First-principles data

We ran r2SCAN+rVV10 on SrTiO3 (perovskite, 8 f.u.) with 1 La-for-Sr and 1 Na-for-Sr substitutions (lowest arrangement found, stress-free, space group C2) (remark: not checked against measurements) and found that its VBM O fraction is 0.97 and its normalized projection of the CBM onto Ti atoms is 0.93.